compound & space group & system & theory & density of states within about 0.2 eV of the Fermi level [states/eV per atom] \\
\hline
LaIrSi$_3$(100) surface & I4mm, tetragonal & 6.4 Å thick & GGA-PBEsol & 0.375 \\